Calculations on Ba2MgSi2O7 (P-42_1m, No. 113) with r²SCAN yield a me* (∥ ab) of 0.47 m0 and an electron mass parallel to the c-axis of 0.57 m0.
With r²SCAN, we obtain for SrGeP2 (C2/c, No. 15) a Ge 4s PDOS per atom integrated over occupied states of 1.2, an occupied Ge 4s band centre relative to the VBM of -9.73 eV, a Ge 4p PDOS per atom integrated over occupied states of 2.5, a P 3p PDOS per atom integrated over occupied states of 4.1 and an occupied P 3p band centre relative to the VBM of -2.21 eV.
Calculations on Ho5Ga3 (P63/mcm) with r²SCAN yield a M_tot (excl. 4f) of 0.82 μB per formula unit, a μ₀M (excl. 4f moments) of 0.046 T and a degree of spin polarisation at the Fermi energy in per cent (4f moments omitted) of 2.
Calculations on ScRu2RhC (P4/mmm, No. 123) with r²SCAN yield a real permittivity ε′ at 633 nm of 14 and an Im(ε) at 633 nm of 20.
Calculations on CaBi2(O2)(PO4)2 (Fdd2, No. 43) with r2SCAN with spin–orbit coupling yield a valence-band spin-splitting energy of 14 meV, a linear-in-k valence-band spin-splitting parameter of 0.36 eV Å, a spin splitting of the conduction band of 170 meV and a spin-splitting strength α in the conduction band of 1.2 eV Å.
Calculations on Ba3LuB9O18 (P6_3/m, No. 176) with r²SCAN yield an energy separation between the two highest valence bands of 0.00 eV.
Calculations on Sr3ReH7 (P6_3/mmc, No. 194) with r²SCAN yield an effective hole mass parallel to the ab plane of 3.0 m0 and a hole effective mass along c of 6.0 m0.
Calculations on Ni2RhPt5 (Pbam) with r²SCAN yield a maximum ρλ over the transport axes of 7.85 ×10⁻¹⁶ Ω m² and a current spin polarisation P of 22 %.
With r²SCAN, we obtain for LaCuAgSn2 (I-4m2, No. 119) a lanthanum electric field gradient (Vzz) of 3.03 ×10²¹ V/m², a η of the EFG at La of 0.00, a magnitude of e²qQ/h at the La site of 15.1 MHz, a highest pure quadrupole resonance frequency of lanthanum of 3.23 MHz, a copper electric field gradient (Vzz) of -1.26 ×10²¹ V/m² and a η of the EFG at Cu of 0.00.
With r²SCAN, we obtain for Nb2CoB2 (Immm, No. 71) an average QTAIM charge of Nb of 1.22 e, an average QTAIM charge of Co of -0.41 e and an average QTAIM charge of B of -1.02 e.
With r²SCAN, we obtain for Ba2Cu2CoO2S2 (I4/mmm) a Ba 5p PDOS per atom integrated over occupied states of 5.9, an occupied Ba 5p band centre relative to the VBM of -12.65 eV, a Cu 3d PDOS per atom integrated over occupied states of 9.8, an occupied Cu 3d band centre relative to the VBM of -2.02 eV, a Co 3d PDOS per atom integrated over occupied states of 7.2 and an occupied Co 3d band centre relative to the VBM of -2.97 eV.
With r2SCAN+rVV10, we obtain for C7H5ClN2O2 (P-1) a density of states effective mass for electrons of 3.4 m0, a NC (300 K) of 1.6e+20 per cm³, an energy offset of the second conduction band from the first of 0.18 eV, a hole effective mass of 2.4 m0, a hole DOS effective mass of 3.9 m0 and an effective density of states for holes at T = 300 K of 1.9e+20 per cm³.
Calculations on Sc4AgAuGa2 (R-3m, No. 166) with r²SCAN yield a distance between the nearest scandium and gold atoms of 2.89 Å, a distance between the nearest scandium and gallium atoms of 2.89 Å and a distance between the nearest scandium and silver atoms of 2.94 Å.
With r²SCAN, we obtain for Cu3Au-type CrPt3 a log-log slope of magnetic moment versus volume of 0.71 and a K of 236 GPa.
With r²SCAN, we obtain for BaSr2CaPt (P4/mmm, No. 123) a barium 5d density of states at the Fermi energy per eV per barium atom of 1.12, a strontium 4d density of states at the Fermi energy per eV per strontium atom of 0.51, a calcium 3d density of states at the Fermi energy per eV per calcium atom of 0.32 and a platinum 5d density of states at the Fermi energy per eV per platinum atom of 0.081.
With r2SCAN+U, we obtain for Sr2Cu2GaAlO7 (Ima2, No. 46) a Cu 3d PDOS per atom integrated over occupied states of 9.2, an occupied Cu 3d band centre relative to the VBM of -3.51 eV, a Ga 4s PDOS per atom integrated over occupied states of 0.5, an occupied Ga 4s band centre relative to the VBM of -5.20 eV, a Ga 4p PDOS per atom integrated over occupied states of 0.8 and an occupied Ga 4p band centre relative to the VBM of -2.86 eV.
With r²SCAN, we obtain for La4Rh7Bi6 (Im-3m, No. 229) a compression modulus of 104 GPa.
Calculations on Li4AgCu3F12 (Im-3, No. 204) with r2SCAN+U yield an average QTAIM charge of Li of 0.92 e, an average QTAIM charge of Ag of 1.04 e, an average QTAIM charge of Cu of 1.43 e and an average QTAIM charge of F of -0.75 e.
With r2SCAN+U+rVV10, we obtain for CuBrCl (Cm, No. 8) a magnitude of e²qQ/h at the Br site of 195 MHz, a highest pure quadrupole resonance frequency of bromine of 98.0 MHz, a chlorine electric field gradient (Vzz) of -11.2 ×10²¹ V/m², a η of the EFG at Cl of 0.35, a magnitude of e²qQ/h at the Cl site of 22.1 MHz and a highest pure quadrupole resonance frequency of chlorine of 11.3 MHz.
With r²SCAN, we obtain for Ba3Zn4Sn2 (C2/m, No. 12) an elastic stiffness constant C11 of 63.2 GPa, an elastic stiffness constant C12 of 20.2 GPa, an elastic stiffness constant C13 of 23.3 GPa, an elastic stiffness constant C22 of 76.0 GPa, an elastic stiffness constant C23 of 21.7 GPa and an elastic stiffness constant C33 of 64.5 GPa.
With r²SCAN, we obtain for MnTa2Te4 (C2/m) a maximum ρλ over the transport axes of 125 ×10⁻¹⁶ Ω m².
With r2SCAN shifted to the HSE06 gap with spin–orbit coupling, we obtain for TlC3H2Se (P-1) a n(589 nm) at 38° from c of 2.87, a real part of the refractive index at 589 nm with the electric field 17° off the a axis of 3.06 and a refractive index at 589 nm in a direction 23° from the b axis of 3.16.
With r²SCAN, we obtain for YMgRh2 (P4/mmm, No. 123) a R(450 nm) of 41 %, a R(550 nm) of 54 %, a R(633 nm) of 59 % and a R(650 nm) of 60 %.
Calculations on Ni14IrGe (Amm2, No. 38) with r²SCAN yield a magnetisation μ0M of 0.65 T and a spin polarization at the Fermi level of -67 %.